DFT results

According to r²SCAN, Hf3CrNi12 in No. 123 has a mean Hf Bader volume of 11.9 Å³, a mean Cr Bader volume of 10.0 Å³ and a mean Ni Bader volume of 12.5 Å³. At the r²SCAN level, Nb21S8 in No. 87 shows a mean Nb Bader volume of 16.4 Å³ and a mean S Bader volume of 16.8 Å³.